1. Mg2CdZn3O6 in #156, +2.4% biaxial strain in the (11-20) plane, other dimensions held: PET-OMat-S (machine-learned potential) strain-induced change in total energy 12.54 meV per atom, direction-averaged in-plane stress σip (positive for tension) 7.559 GPa
2. FeCo5 in #8, +3.6% shear strain between [001] and [010]: MACE-MPA-0 (machine-learned potential) strain-induced change in total energy 2.757 meV per atom, σ_shear 2.238 GPa
3. CdZnIn4O8 in #216, +0.75% uniaxial strain along [001]: DFT-r2SCAN strain-induced change in total energy 0.238 meV per atom, stress along the uniaxial loading direction (positive for tension) 0.793 GPa
4. ordered MoSe0.5S1.5, freestanding sheet, +1.6% uniaxial strain along a shortest lattice vector: PET-MAD-S 1.6+D3(BJ) (machine-learned potential) strain-induced change in total energy 2.676 meV per atom, uniaxial membrane stress (negative in compression) 1.802 N/m
5. ordered Mg0.5Zn0.5O in #160, +1.6% biaxial strain in the (0001) plane: DFT-PBE strain-induced change in total energy 4.616 meV per atom, direction-averaged in-plane stress σip (positive for tension) 3.804 GPa
6. InGa2As3 in Imm2, +4.5% uniaxial strain along [001], other dimensions held: DFT-PBE strain-induced change in total energy 13.78 meV per atom, stress along the uniaxial loading direction (positive for tension) 3.758 GPa
7. LuPdIn in P-62m, +2% biaxial strain in the (0001) plane, other dimensions held: PET-MAD-S 1.6 (machine-learned potential) strain-induced change in total energy 10.10 meV per atom, direction-averaged in-plane stress σip (positive for tension) 3.743 GPa
8. InGaN2 in R3m, -3.6% biaxial strain in the (0001) plane, other dimensions held: PET-MAD-S 1.6 (machine-learned potential) strain-induced change in total energy 44.24 meV per atom, direction-averaged in-plane stress σip (positive for tension) -15.82 GPa
9. ordered Si1.5Ge0.5C in #44, -0.8% uniaxial strain along [100]: DFT-PBEsol (remark: doubtful) strain-induced change in total energy 0.544 meV per atom
10. Sc2InAlN4 in #12, +2.4% uniaxial strain along [100]: PET-OMat-S (machine-learned potential) strain-induced change in total energy 6.354 meV per atom, stress along the uniaxial loading direction (positive for tension) 7.525 GPa
11. Ge2Sb2Te5 (GST) in #8, +2% uniaxial strain along [001]: MACE-MPA-0 (machine-learned potential) strain-induced change in total energy 1.543 meV per atom, stress along the uniaxial loading direction (positive for tension) 0.737 GPa
12. Cu2GaAlS4 in #82, +2.25% biaxial strain in the (001) plane, other dimensions held: PET-OMAD-S+D3(BJ) (machine-learned potential) strain-induced change in total energy 10.44 meV per atom, direction-averaged in-plane stress σip (positive for tension) 4.005 GPa
13. Ba2ScNbO6 in #123, +1% uniaxial strain along [110]: DFT-r2SCAN strain-induced change in total energy 1.009 meV per atom, stress along the uniaxial loading direction (positive for tension) 2.547 GPa
14. Mo2SSe3 in P3m1, -1.5% biaxial strain in the (0001) plane: GFN1-xTB (tight binding) (remark: doubtful: it relaxed to a cell whose proportions differ from the given one's by over 8%) strain-induced change in total energy 4.713 meV per atom, direction-averaged in-plane stress σip (positive for tension) -2.579 GPa
15. Ge2ZrTiO8 in #3, +1.5% biaxial strain in the (001) plane, other dimensions held: rigid-ion Morse (force field) strain-induced change in total energy 8.986 meV per atom, direction-averaged in-plane stress σip (positive for tension) 7.971 GPa
16. Hg2Mg3S4Se in #160, +1% biaxial strain in the (0001) plane: DFT-PBEsol strain-induced change in total energy 1.249 meV per atom, direction-averaged in-plane stress σip (positive for tension) 0.852 GPa